PtRh5 in P-62m, neutral rhodium-site vacancy (next to 2 Pt and 10 Rh), Rh-rich environment, 36 atoms per supercell; HSE06 (remark: doubtful: it includes the strain energy of another functional's geometry); formation energy 1.13 eV